DFT results

According to DFT (LDA), HfTiN$_{2}$Br$_{2}$ (space group No. 11) (remark: doubtful) has a hole mass (harmonic mean over directions) of 0.446 m_e.